r²SCAN+rVV10 run on monoclinic Al6N4Te3 (Cm), ISPIN = 1 finished: volume = 19 Å³ per atom